PtTbGe$_2$ [Immm] was studied in DFT-r2SCAN (remark: 4f moments left out), where its magnetization M equals 0.00 μ_B/atom.

CoFe$_7$ [Im$\bar{3}$m] was studied in DFT-r2SCAN, where its magnetization M equals 2.52 μ_B/atom.